First-principles data

[PBE+U] LaVBiO₆ (P-31c): cell length a = 5.473 Å, unit cell dimension c = 10.22 Å
[r2SCAN] ordered Sn₀.₈₇₅Si₀.₁₂₅ (P3m1): cell length a = 4.540 Å, unit cell dimension c = 14.89 Å, mass density = 5.364 g/cc, avg. NN distance rNN = 2.746 Å, shortest bond length from Sn to its first coordination sphere = 2.604 Å, longest Sn–X distance (X = first-shell neighbor) = 2.861 Å